First-principles data

When orthorhombic Sr3InAs3 (#64) is calculated with r2SCAN+rVV10, the electric field gradient (EFG) Vzz at indium nuclei is -5.43 ×10²¹ V/m², the asymmetry parameter η of the In EFG tensor is 0.57, the unsigned quadrupole coupling constant (QCC) of In is 101 MHz and the highest ν_NQR(In) is 16.4 MHz. We ran DFT-r2SCAN on trigonal BaAgIrF6 (#149) and found that its electron band mass is 0.62 m0.